Computed values

Calculations on C2 Fe1 N2 Se2 [No. 12] with r2SCAN+rVV10 (remark: not the ground state) yield a total magnetic moment per atom of 0.57 μB per atom.